With HSE06 hybrid DFT, we obtain for the (100) surface of Hf2Rh2In (space group P4/mbm) (11.3 Å film) (remark: doubtful: it includes the strain energy of another functional's geometry) a surface energy γ of 1.80 J/m^2.
With r2SCAN meta-GGA, we obtain for the (110) surface of Mg2Nb2O7 (space group C2/m) (5.2 Å film) a surface energy γ of 0.86 J/m^2.
With Stillinger-Weber (force field), we obtain for the SSe2TeZn4(11-20) surface (space group R3m, #160) (10.0 Å film) a surface energy γ of 0.85 J/m^2.
With PET-MAD-S 1.6 (machine-learned potential), we obtain for the InLaMgZn2(100) surface (space group I-4m2, #119) (4.4 Å film) a surface energy γ of 1.09 J/m^2.
With vdW-DF-cx, we obtain for the BiIrY(10-10) surface (space group P-62m, #189) (6.6 Å film) (remark: doubtful: it includes the strain energy of another functional's geometry) a surface energy γ of 1.40 J/m^2.
Calculations on the MoNb5Ti2(100) surface (space group I4/mmm, #139) (11.4 Å film) with SOGGA (remark: doubtful: it includes the strain energy of another functional's geometry) yield a surface energy γ of 2.37 J/m^2.
Calculations on the Ge3LaOs(100) surface (space group I4mm, #107) (4.4 Å film) with r2SCAN meta-GGA yield a surface energy γ of 1.22 J/m^2.
Calculations on the Ca4O5Zn(110) surface (space group I4, #79) (10.4 Å film) with r2SCAN+rVV10 yield a surface energy γ of 1.48 J/m^2.